Calculated properties

Ba2Mg4Sn3Ge [P-4m2, no. 115], neutral missing tin atom (v_Sn) (4-fold site), 30-atom supercell, elemental reference states by SOGGA (remark: doubtful: it includes the strain energy of another functional's geometry) -> ΔEf 1.05 eV
Ti7Al [Fm-3m, no. 225], neutral aluminum-on-titanium antisite (Al_Ti) (next to 2 Al and 10 Ti), titanium-rich, 32 atoms/cell by HSE06 hybrid DFT (remark: doubtful: it includes the strain energy of another functional's geometry) -> ΔEf -0.49 eV
Y4PtAl3 [Pmm2, no. 25], neutral missing aluminum atom (v_Al) (site 1 of 3), 32-atom supercell, elemental reference states by HSE06 hybrid DFT (remark: doubtful: it includes the strain energy of another functional's geometry) -> ΔEf 1.36 eV
Y3Fe2Ge7 [P2/m, no. 10], neutral missing germanium atom (v_Ge) (site 2 of 4), 24-atom supercell, elemental reference states by r2SCAN meta-GGA -> ΔEf 1.91 eV